Calculated properties

r2SCAN+rVV10 with HSE06 band edges run on PbBi2Te4/SnSe2 bilayer finished: conduction band offset Ec(PbBi2Te4) − Ec(SnSe2) = -0.141 eV
r2SCAN+rVV10 with HSE06 band edges run on GeI2/BiTeBr bilayer finished: conduction band offset Ec(GeI2) − Ec(BiTeBr) = 2.096 eV
r2SCAN+rVV10 with HSE06 band edges run on WSe2/PbBi2Te4 bilayer finished: conduction band offset Ec(WSe2) − Ec(PbBi2Te4) = 1.540 eV
r2SCAN+rVV10 with HSE06 band edges run on WSi2N4/Bi2Se3 bilayer (remark: unreliable, as it has next to no gap) finished: conduction band offset Ec(WSi2N4) − Ec(Bi2Se3) = 2.504 eV
r2SCAN+rVV10 with HSE06 band edges run on SnS2/Bi2Te2Se bilayer finished: conduction band offset Ec(SnS2) − Ec(Bi2Te2Se) = 0.261 eV
r2SCAN+rVV10 with HSE06 band edges run on SiH/Bi2Se3 bilayer (remark: unreliable, as it has next to no gap) finished: conduction band offset Ec(SiH) − Ec(Bi2Se3) = 2.838 eV
r2SCAN+rVV10 with HSE06 band edges run on TiNBr/Bi2Te2S bilayer (remark: unreliable, as it has next to no gap) finished: conduction band offset Ec(TiNBr) − Ec(Bi2Te2S) = -0.194 eV
r2SCAN+rVV10 with HSE06 band edges run on GeBi2Te4/BiTeI bilayer (remark: unreliable, as it has next to no gap) finished: conduction band offset Ec(GeBi2Te4) − Ec(BiTeI) = 0.529 eV